First-principles data

Within DFT (r2SCAN), Ag1 H2 Na1 [C2/c] is found to have a cell volume per atom of 16 A^3/atom. Ba4 Fe2 Mg2 O11 [Amm2] was studied in DFT (r2SCAN), where its magnetic moment equals 0.0 μB/atom. Within r²SCAN+rVV10, Br6 Ca1 Sr2 [Pnma] is found to have a D_calc of 3.92 g/cm^3, a decomposition energy ΔEd (compound minus competing phases) of 15 meV/atom and a cohesive energy per atom of 4.02 eV per atom. Li2MgAl2Te5 [C2221] was studied in hybrid DFT (HSE06), where its computed VBM–CBM gap equals 3.2 eV. Within DFT (PBEsol), Sr2FeGaO5 [Ima2] is found to have a D_calc of 5.42 g/cm^3 and a DOS at the Fermi level of 0.21 per eV per atom. Rb2CuCrCl6 [Fm-3m] was studied in r²SCAN+U, where its largest atomic magnetic moment equals 2.95 μB, its volume magnetization μ0M equals 0.00 T and its energy gain of the FM state over the most stable alternative spin configuration equals -8.3 meV per magnetic atom. Within DFT (r2SCAN), Cr1 Mn3 Rh4 Te4 [P-4m2] is found to have a D_calc of 8.18 g/cm^3, a cohesive energy per atom of 4.06 eV per atom and a DOS at the Fermi level of 0.49 per eV per atom. InSnGeTe [P-3m1] was studied in r²SCAN+rVV10, where its cell volume per atom equals 32 A^3/atom.